DFT results

[DLPNO-CCSD(T)/CBS//B3LYP-D4 plus ωB97M-V/SMD solvation] transformation of Ti(OH)₃(NHTi(OH)₃) into Ti(OH)₃(NH₂) and Ti(OH)₄ by reaction with H₂O under aqueous conditions, undissociated molecules at 1 mol/L in pure water, no explicit solvent (remark: checked against only a few measurements): reaction Gibbs energy ΔrG at 25 °C = -69.2 kJ/mol
[r2SCAN+rVV10] initially bare Ni(111), after adsorbing 14.4 Cl per nm², 0.62 nm² cell (remark: a rebuilt layer, which a real surface needn't reach; its electronic state is in doubt): average Bader charge of added Cl bonded to 3 Ni, at least one of which lies more than 0.6 Å above it = -0.52 e, average distance between added Cl and its bonded Ni neighbors (3 in all, at least one more than 0.6 Å above it) = 2.338 angstrom
[HSE06 on r2SCAN geometries] GaAs (F-43m) with Ge on 6.25% of the As sites (1.4×10²¹ cm⁻³), periodic array of neutral dopants, at the undoped r2SCAN lattice, no spin-orbit coupling (remark: not checked against measurements): Fermi level position below the VBM in a rigid-band model of the undoped host with the same number of holes = 0.354 eV, DOS(EF) of the pristine host under equivalent rigid-band hole doping = 6.2e+21 per eV per cm³
[optB88-vdW//rev-vdW-DF2] bond scission step SiH₃OCH(CH₂N(CH₃)₂)(CH₃)* → SiH₂OCH(CH₂N(CH₃)₂)(CH₃)* + H* on the Si termination of NiSi₂(111) (remark: not checked against measurements): reaction energy with each species adsorbed separately = -0.84 eV